[DFT-PBEsol] orthorhombic Ta₂TiC₃ (Immm): calculated density = 11.60 g/cm³, mean nearest-neighbour distance = 2.186 Å, lattice parameter a = 3.112 Å, cell parameter along the b axis = 4.399 Å, c lattice constant = 9.329 Å, mean bond length between the Ta site and its 6 nearest neighbours = 2.206 Å
[DFT-PBEsol] γ-TiAl (P4/mmm): calculated density = 3.939 g/cm³, mean nearest-neighbour distance = 2.798 Å, lattice parameter a = 2.798 Å, c lattice constant = 4.031 Å, mean bond length between the Al site and its 12 nearest neighbours = 2.815 Å; vs measured: TiAl (tetragonal P4/mmm): a = 2.831, c = 4.067 Å (phase in multiphase Ta-doped Ti-Al alloy, XRD Rietveld refinement); TiAl (γ, L1_0, P4/mmm): density = 3.837 g/cm³
[DFT-PBEsol] rock-salt CdTe (Fm-3m): calculated density = 7.355 g/cm³, mean nearest-neighbour distance = 3.003 Å, lattice parameter a = 6.007 Å, minimum pair distance r_min around Cd sites = 3.003 Å; vs measured: CdTe (cubic, F-43m): density = 5.86 g/cm³
[DFT-r2SCAN] cubic Li₂PtCl₆ (Fm3̄m): calculated density = 3.273 g/cm³, mean nearest-neighbour distance = 2.547 Å, lattice parameter a = 9.494 Å, mean bond length between the Li site and its 12 nearest neighbours = 3.357 Å
[DFT-PBEsol] zinc-blende GaAs (F-43m), -1% uniaxial strain along [110]: calculated density = 5.319 g/cm³, mean nearest-neighbour distance = 2.444 Å, shortest As nearest-neighbour distance = 2.444 Å, first-shell As bond distance (max.) = 2.451 Å, avg. transverse strain ε_T = 0.207 %; vs measured: unstrained GaAs (cubic, F-43m): density = 5307 kg/m³ (single crystal)
[DFT-PBEsol] zinc-blende GaSb (F-43m), +1% uniaxial strain along [001]: calculated density = 5.553 g/cm³, mean nearest-neighbour distance = 2.649 Å, shortest Ga nearest-neighbour distance = 2.649 Å, first-shell Ga bond distance (max.) = 2.649 Å, avg. transverse strain ε_T = -0.256 %; vs measured: unstrained GaSb (cubic, F-43m): density = 5.613 g/cm³ (298 K)
[DFT-PBEsol] defect chalcopyrite zinc gallium telluride: calculated density = 5.734 g/cm³, mean nearest-neighbour distance = 2.635 Å, lattice parameter a = 5.930 Å, c lattice constant = 11.78 Å, mean bond length between the Zn site and its 4 nearest neighbours = 2.641 Å; vs measured: density = 5.67 g/cm³ (defect chalcopyrite, structure uncertain), a = 5.937, c = 11.87 Å (defect chalcopyrite, 298 K, structure type marked uncertain)
[DFT-PBEsol] rock-salt scandium bismuthide (Fm3̄m): calculated density = 8.045 g/cm³, mean nearest-neighbour distance = 2.970 Å, lattice parameter a = 5.941 Å, mean bond length between the Bi site and its 6 nearest neighbours = 2.970 Å; vs measured: a = 5.954 Å (NaCl type, X-ray diffraction)